* rock-salt BaS (Fm-3m, #225), -2.4% (110) biaxial strain, out-of-plane dimension fixed: DFT (PBEsol) static permittivity 14 [observed: unstrained BaS (Fm-3m): static permittivity 11.3]
* HfPtSi (F-43m): DFT (PBEsol) static permittivity 19
* tetragonal aluminum scandium indium nitride Al2ScInN4 (P4mm, #99): DFT (PBEsol) (remark: doubtful) static permittivity 347
* Cu4I3Br (P-43m): DFT (PBEsol) (remark: doubtful) static permittivity 8
* cubic ordered Cs0.25K0.75F (Pm-3m, #221): DFT (PBEsol) static permittivity 12
* InGaB2N4 (I-4): DFT (PBEsol) static permittivity 12
* Ba4Se3S (Pm-3m): DFT (PBEsol) static permittivity 15
* cubic ordered LiI0.25Br0.75 (Pm-3m, #221): DFT (PBEsol) (remark: doubtful) static permittivity 20